DFT results

| Compound | Symmetry | Case | Method | Remark | Result |
|---|---|---|---|---|---|
| baddeleyite (O2Zr) | - | Sn replacing Zr, charge -1, spin 1/2, about C1 symmetry, nucleus: O with 2 Zr at 2.01 to 2.12 Å and 1 Sn at 2.07 Å, 2.07 Å from the atom with the most spin | PBEsol on HSE06 geometries | this charge is never the stable one | Fermi contact hyperfine coupling a_iso of ¹⁷O -55.0 MHz; ¹⁷O dipolar hyperfine coupling T (A∥ = a_iso + 2T) -8.86 MHz; ¹⁷O NQCC -2.08 MHz; local spin population from Voronoi analysis 0.062 electrons |
| HfZrO4 | Pc | C on O's site next to Ga on Hf's site, polar orthorhombic phase, Hf and Zr in alternate (001) planes, charge 0, spin 1/2, on the O site with 2 Hf and 1 Zr at a mean 2.11 Å, about C1 symmetry, nucleus: O with 1 C at 1.44 Å, 1 Hf at 2.11 Å and 2 Zr at 2.24 to 2.83 Å, 1.44 Å from the atom with the most spin | DD-PBE0 on HSE06 geometries | this charge is never the stable one | Fermi contact hyperfine coupling a_iso of ¹⁷O -5.27 MHz; ¹⁷O dipolar hyperfine coupling T (A∥ = a_iso + 2T) -12.2 MHz; ¹⁷O NQCC -7.40 MHz; local spin population from Voronoi analysis 0.072 electrons |
| monoclinic HfO2 | P21/c | Nb–Mg complex (Nb_Hf–Mg_Hf), charge 0, spin 1/2, about C1 symmetry, nucleus: O with 1 Mg at 2.17 Å and 2 Hf at 2.17 to 2.23 Å, with the most spin | DFT-HSE06 | this charge is never the stable one | Fermi contact hyperfine coupling a_iso of ¹⁷O -44.5 MHz; ¹⁷O dipolar hyperfine coupling T (A∥ = a_iso + 2T) -126 MHz; ¹⁷O NQCC -14.9 MHz; nuclear quadrupole coupling asymmetry η 0.08; local spin population from Voronoi analysis 0.860 electrons; site-projected net spin of s character (PAW sphere) 0.012 electrons |
| alpha-Al2O3 | R-3c | Co replacing Al, charge +1, spin 1/2, about C3 symmetry, nucleus: O with 4 Al at 1.83 to 1.98 Å, 3.79 Å from the atom with the most spin, mean of 3 alike | DFT-HSE06 | - | Fermi contact hyperfine coupling a_iso of ¹⁷O -0.73 MHz; ¹⁷O dipolar hyperfine coupling T (A∥ = a_iso + 2T) -0.42 MHz; ¹⁷O NQCC 2.33 MHz; nuclear quadrupole coupling asymmetry η 0.50; local spin population from Voronoi analysis 0.001 electrons; p-orbital spin population in the atom's PAW sphere 0.001 electrons |